{"compound": "W3MoS8", "system": "ultrathin sheet, +2% uniaxial strain in its plane, at right angles to a shortest lattice vector, other dimensions held", "method": "GFN1-xTB (tight binding)", "E_strain [meV/atom]": 3.877, "uniaxial stress as force per unit width (positive for tension) [N/m]": 2.018}
{"compound": "LaBiAl2O6", "space_group": "P4_2/mcm, no. 132", "system": "-3% biaxial strain in the (001) plane", "method": "PET-OMat-S (machine-learned potential)", "E_strain [meV/atom]": 20.48, "average in-plane stress (tensile positive) [GPa]": -10.44}
{"compound": "Li2SnN2", "space_group": "P-3m1", "system": "+3.38% shear strain between [0001] and [1-100]", "method": "MACE-MPA-0 (machine-learned potential)", "E_strain [meV/atom]": 2.691, "stress in shear [GPa]": 2.458}
{"compound": "PbGe5", "space_group": "P2_1, no. 4", "system": "+2% biaxial strain in the (001) plane, other dimensions held", "method": "SevenNet-l3i5 (machine-learned potential)", "E_strain [meV/atom]": 5.884, "average in-plane stress (tensile positive) [GPa]": 1.581}
{"compound": "Fe2CoNi", "space_group": "P4/mmm", "system": "-1.5% biaxial strain in the (001) plane", "method": "MEAM (force field)", "E_strain [meV/atom]": 1.509, "average in-plane stress (tensile positive) [GPa]": -1.278}
{"compound": "SnBiSbTe4", "system": "ultrathin sheet, +2% uniaxial strain in its plane, at right angles to a shortest lattice vector", "method": "PBE", "E_strain [meV/atom]": 2.037, "uniaxial stress as force per unit width (positive for tension) [N/m]": 1.370}
{"compound": "ZnWO4", "space_group": "P2/c", "system": "+1% uniaxial strain along [010]", "method": "PBE", "E_strain [meV/atom]": 0.358, "uniaxial stress σ (positive in tension) [GPa]": 1.091}
{"compound": "Zn3InAlO6", "space_group": "R3m, no. 160", "system": "-1% uniaxial strain along [0001]", "method": "r2SCAN", "E_strain [meV/atom]": 0.822, "uniaxial stress σ (positive in tension) [GPa]": -2.191}
{"compound": "HgZnS2", "space_group": "P3m1, no. 156", "system": "+2.25% shear strain between [1-100] and [11-20]", "method": "SevenNet-0 (machine-learned potential)", "E_strain [meV/atom]": 0.628, "stress in shear [GPa]": 0.380}
{"compound": "Cd3S2Se", "space_group": "P2/m, no. 10", "system": "-1.6% biaxial strain in the (001) plane", "method": "PET-MAD-S 1.6 (machine-learned potential)", "E_strain [meV/atom]": 4.365, "average in-plane stress (tensile positive) [GPa]": -2.111}
{"compound": "SiO2", "space_group": "P3_121, no. 152", "system": "+2.4% biaxial strain in the (0001) plane", "method": "LDA", "E_strain [meV/atom]": 2.663, "average in-plane stress (tensile positive) [GPa]": 1.781}
{"compound": "W3MoSi8", "space_group": "P2/m", "system": "+3% biaxial strain in the (010) plane, other dimensions held", "method": "PET-MAD-S 1.6 (machine-learned potential)", "E_strain [meV/atom]": 37.43, "average in-plane stress (tensile positive) [GPa]": 14.02}
{"compound": "TiTaGe4", "space_group": "F222, no. 22", "system": "+1% biaxial strain in the (100) plane, other dimensions held", "method": "MACE-MPA-0 (machine-learned potential)", "E_strain [meV/atom]": 4.179, "average in-plane stress (tensile positive) [GPa]": 4.050}
{"compound": "romarchite (SnO)", "system": "+1.5% biaxial strain in the (001) plane, other dimensions held", "method": "r2SCAN+rVV10", "E_strain [meV/atom]": 4.138, "average in-plane stress (tensile positive) [GPa]": 2.876}
{"compound": "CoTiO2Br2", "system": "ultrathin sheet, +2% uniaxial strain in its plane, at right angles to a shortest lattice vector, other dimensions held", "method": "SevenNet-l3i5 (machine-learned potential)", "E_strain [meV/atom]": 3.342, "uniaxial stress as force per unit width (positive for tension) [N/m]": 2.383}
{"compound": "TiO2(B)", "system": "+1.5% uniaxial strain along [010], other dimensions held", "method": "PET-MAD-S 1.6 (machine-learned potential)", "E_strain [meV/atom]": 2.507, "uniaxial stress σ (positive in tension) [GPa]": 4.411}